a mean-field microkinetic model on r²SCAN+rVV10//rev-vdW-DF2 (worse than guessing on published processes) gives thermal ALD of Ru on Ru(10-15) from Ru(Me-amd)2(CO)2, then HCOOH (doses: 10 Pa for 2 s then 100 Pa for 10 s, with 5 s purges, Me-amd: N,N'-dimethylacetamidinate) (remark: this model missed its lab check; every site acts as a step edge in the model; the precursor already loosens a ligand as it lands; the model has no sink for the precursor's carbon, so any that stays limits growth; no growth of Ru, with solid C favoured; that may be false, as this functional puts deposition too far uphill) a net GPC (Ru, 100 °C) of 0.036 atoms/nm².